| compound | space group | case | method | result |
|---|---|---|---|---|
| tetragonal Li2MgZrO4 | I-4m2 | ε = +1.6% along [001], all other strain components zero | r2SCAN | energy difference ΔE with respect to the unstrained lattice 0.906 meV atom⁻¹; uniaxial stress σ (positive in tension) 1.780 GPa |
| monoclinic B5NP4 | Cm | -1% uniaxial strain parallel to [010] | PET-OMat-S (machine-learned potential) | energy difference ΔE with respect to the unstrained lattice 1.188 meV atom⁻¹; uniaxial stress σ (positive in tension) -3.704 GPa |
| orthorhombic W5MoN6 | Pmm2 | +2.25% [010]/[001] shear strain | PET-OMAD-S (machine-learned potential) | energy difference ΔE with respect to the unstrained lattice 1.539 meV atom⁻¹; σ_shear 1.986 GPa |
| rhombohedral In4Al4P4Sb3As | R3m | biaxially strained by -1% in the (0001) plane | PET-MAD-S 1.6 (machine-learned potential) | energy difference ΔE with respect to the unstrained lattice 2.210 meV atom⁻¹; direction-averaged in-plane stress σ_ip (positive for tension) -1.322 GPa |
| HfSiO4 | I41/amd | +4.5% shear strain between [110] and [001] | PBEsol | energy difference ΔE with respect to the unstrained lattice 7.572 meV atom⁻¹; σ_shear 5.043 GPa |
| InGaSSe | - | freestanding sheet, +2.4% in-plane uniaxial strain perpendicular to the shortest lattice vector | MACE-MPA-0 (machine-learned potential) | energy difference ΔE with respect to the unstrained lattice 2.998 meV atom⁻¹; in-plane uniaxial stress (+ tensile, − compressive) 1.212 N/m |
| Cu2CdHfO4 | C2/m | +3% biaxial strain in the (001) plane, other dimensions held | MACE-MPA-0 (machine-learned potential) | energy difference ΔE with respect to the unstrained lattice 23.98 meV atom⁻¹; direction-averaged in-plane stress σ_ip (positive for tension) 8.129 GPa |
| monoclinic Pb3CdSe4 | C2/m | biaxially strained by +3% in the (100) plane | PBE | energy difference ΔE with respect to the unstrained lattice 10.55 meV atom⁻¹; direction-averaged in-plane stress σ_ip (positive for tension) 1.906 GPa |